First-principles data

With PBEsol, we obtain for Ru4PdSi5 [P4/mmm] a volume per atom of 12.6 Å³ per atom. With PBEsol, we obtain for WIr2Ni [P4/mmm] a theoretical band gap of 0.00 eV. With HSE06, we obtain for ScInAl2N4 [P2/m] (ε_biax = +2% in the (001) plane, all other strains zero) a theoretical lowest direct band-gap energy E_dir of 3.121 eV. Calculations on NaYW2O8 [I-4] with SCAN (remark: doubtful: it includes the strain energy of another functional's geometry) yield an E_f of -2.76 eV/atom. Calculations on Cs2Sr2BiAs [P4mm] with mTASK (remark: doubtful) yield a conduction-band effective mass of 0.81 mₑ. Calculations on MgZn7S5Se3 [P3m1] with PBEsol yield a bulk modulus of 70 GPa. With EAM (force field), we obtain for TaMo6 [R-3m] a softest optical mode frequency at q = 0 (negative if unstable) of 138.7 1/cm. Calculations on Ba2CaRuSe6 [I4/m] with SevenNet-l3i5 (machine-learned potential) yield a softest optical mode frequency at q = 0 (negative if unstable) of -71.80 1/cm. Calculations on NiAl5 [P-3m1] with PBEsol+DMFT yield a largest screened d-shell local moment in the paramagnetic phase of 0.037 μ_B, a maximum equal-time d-shell moment of 0.959 μ_B and a quasiparticle mass enhancement 1/Z of 1.065. With TASK, we obtain for CaMg2CdO4 [Cmmm] a theoretical lowest direct band-gap energy E_dir of 4.855 eV. With HSE06, we obtain for InGaAl4P2Bi4 [Cm] a volume per atom of 28.5 Å³ per atom. Calculations on RhPt2Zn [Cmmm] (-4.5% biaxial strain in the (001) plane, other dimensions held) with LDA yield a softest optical mode frequency at q = 0 (negative if unstable) of 75.99 1/cm. Experimentally, CdSe (F-43m) has a band gap of 1.7 eV (sphalerite, 300 K, direct). With LDA (VWN), we obtain for zincblende cadmium(II) selenide [F-43m] a theoretical band gap of 0.27 eV. Calculations on Mo2Al3 [Fdd2] (constrained to the Nb2Al3 lattice) with MS2 yield a density of electronic states g(E) within roughly 0.2 eV on either side of the Fermi level of 0.719 states/eV per atom. Calculations on Pb4SeS2Te [C2/m] with r2SCAN (remark: doubtful) yield a conduction-band effective mass of 0.16 mₑ. With DD-RSH-CAM, we obtain for NbS2F2 [P-1] (at 2 GPa) a theoretical lowest direct band-gap energy E_dir of 3.495 eV.